First-principles data

According to r²SCAN, AgGaSe₂O₈ in C2/m, #12 has a volume of 13.3 Å³ per atom. According to PET-OMAD-S (machine-learned potential), BaSc₄Ga₅ in P4/mmm, #123 has a lowest optical phonon at the zone centre (negative if imaginary) of 56.71 cm⁻¹. According to vdW-DF-C09, Ba₂PbTiO₆ in Fm3̄m, #225 ((001) biaxial strain, ε = +3%) has a hole mass (harmonic mean over directions) of 1.263 m_e, an energy relative to the unstrained cell of 21.96 meV/atom and a mean in-plane stress, positive in tension of 7.780 GPa. According to PBEsol+D3(BJ), Si2H2Cl4 in P21/c (at 3 GPa) has a theoretical band gap of 4.27 eV.